DFT results

Ir5Rh4V4 (I4/m) by DFT (r2SCAN) → absorption cross section per particle volume (C_abs/V) for a small sphere immersed in water, 400 to 700 nm 6.8 μm²/μm³, absorption cross section per particle volume (C_abs/V) for a small sphere immersed in water, 700 to 1350 nm 2.4 μm²/μm³
Ta5HfC6 (C2/m) by DFT (r2SCAN) → absorption cross section per particle volume (C_abs/V) for a small sphere immersed in water, 400 to 700 nm 28 μm²/μm³, absorption cross section per particle volume (C_abs/V) for a small sphere immersed in water, 700 to 1350 nm 4.4 μm²/μm³
SmLiGe2 (Pnma) by DFT (r2SCAN) → absorption cross section per particle volume (C_abs/V) for a small sphere immersed in water, 400 to 700 nm 11 μm²/μm³, absorption cross section per particle volume (C_abs/V) for a small sphere immersed in water, 700 to 1350 nm 5.2 μm²/μm³
Au8Zn2Ga (C2/m) by DFT (r2SCAN) → absorption cross section per particle volume (C_abs/V) for a small sphere immersed in water, 400 to 700 nm 20 μm²/μm³, absorption cross section per particle volume (C_abs/V) for a small sphere immersed in water, 700 to 1350 nm 2.6 μm²/μm³